| formula | system | theory | remark | intrinsic-atomic-orbital (IAO) charge of Al (ground state) [e] |
|---|---|---|---|---|
| all-amorphous Al2O3-on-SiO2 stack | Al atom (bonded to 4 O at 1.71 to 1.85 Å; 2.1 Å from the defect's centre; 0.5 Å into the amorphous Al2O3 from the interface) at an O vacancy (charge +2; 0.5 Å into the amorphous SiO2 from the interface) in a stack | HSE06 | one small model of the interface | 1.40 |